DFT results

When the (11-20) RhAl3 surface [P63/mmc] (4.3 Å thick) is calculated with HSE06 (remark: doubtful), the D(E) averaged from about 0.2 eV below to about 0.2 eV above EF is 0.243 states/eV per atom.

When a neutral missing Hg atom (VHg) (site 3 of 3) in Cd2Hg3STe4 [Cm] (30-atom host supercell, chemical potentials taken from the elemental phases) is calculated with LDA (remark: doubtful: it includes the strain energy of another functional's geometry), the formation energy is 1.75 eV.

We ran r²SCAN on Se substituting for O (next to 2 Sb and 1 Sc) in ScSbO4 [C2/c] (1 in 16) and found that its substitutional energy is 4.93 eV.

When P substituting for Si (site 1 of 2) in keatite (SiO2) [P43212] (1 in 12) is calculated with r2SCAN+rVV10, the substitutional energy is 6.19 eV.

When O substituting for C (O(C)) in CV2 [P-3m1] (1-in-9 replacement) is calculated with HSE06, the D(E) averaged from about 0.4 eV below to about 0.4 eV above EF is 0.394 states/eV per atom.

When the (0001) TaCo2Ni surface [R-3m] (6.2 Å thick) is calculated with r²SCAN, the electron work function is 5.01 eV.

We ran rev-vdW-DF2 on the (100) CaCuPtGe2 surface [I-4m2] (6.3 Å thick) (remark: doubtful) and found that its D(E) averaged from about 0.2 eV below to about 0.2 eV above EF is 0.634 states/eV per atom.

When Bi substituting for Si (BiSi) in CaSiN2 (calcium silicon nitride) [I-42d] (1-in-16 replacement) is calculated with DD-r2SCANH, the calculated HOMO-LUMO energy gap ΔEHL is 2.029 eV, the total magnetization of the cell is 1 Bohr magnetons and the maximum local spin moment is 0.179 Bohr magnetons.